| compound | symmetry | theory | mean interband ε2 from 800 to 2500 nm |
|---|---|---|---|
| tetragonal HfGeTe | P4/nmm | r2SCAN+rVV10 | 12 |
| orthorhombic VMoB₂ | Pmc2₁ | DFT-r2SCAN | 39 |
| hexagonal La₃RuPt₂Sn₃ | P6̄2m | DFT-r2SCAN | 20 |
| YPtSn3 | Cmmm | DFT-r2SCAN | 27 |
| rhombohedral Ca₄MgZnIn₂ | R3̄m | DFT-r2SCAN | 30 |
| tetragonal TiCuGa₂ | P4/mmm | DFT-r2SCAN | 20 |
| tetragonal TiV₂Co₉ | P4/mmm | DFT-r2SCAN | 40 |
| trigonal Zr₄CSb₂As | P3̄m1 | DFT-r2SCAN | 28 |
| monoclinic Ti₆Co₂N | P2₁/c | DFT-r2SCAN | 41 |
| Y7Ir2S2 | Imm2 | DFT-r2SCAN | 31 |
| hexagonal Pd₆Sn₂Ge | P6̄2m | DFT-r2SCAN | 19 |
| hexagonal DyAuIn | P6̄2m | DFT-r2SCAN | 27 |
| tetragonal Ti₂Ge | I4/mcm | DFT-r2SCAN | 30 |
| orthorhombic TaMnCo | Imma | DFT-r2SCAN | 44 |
| tetragonal HfZrAu | I4mm | DFT-r2SCAN | 36 |
| tetragonal ZrRhGa₅ | P4/mmm | DFT-r2SCAN | 22 |